Simulation summary

| crystal | system | functional | remark | log₁₀[k(100 °C)/s⁻¹] for the barrier-crossing step | log₁₀[k(200 °C)/s⁻¹] for the barrier-crossing step | log₁₀[k(300 °C)/s⁻¹] for the barrier-crossing step | log₁₀[k(400 °C)/s⁻¹] for the barrier-crossing step |
|---|---|---|---|---|---|---|---|
| hydroxylated α-cristobalite SiO$_{2}$(101) (single silanols, 4.9 OH/nm²) | reaction O-W(NtBu)2(NMe2)* → O-WH(NtBu)2* + MeN=CH2 (β-hydride elimination; following O-H* + W(NtBu)2(NMe2)2 → O-W(NtBu)2(NMe2)* + HNMe2; the grafted W is bonded to one O of the surface), 1.63 nm² cell | transition-state theory on RPBE//r2SCAN+rVV10 | not checked against measurements | -18.9 | -12.2 | -7.9 | -4.9 |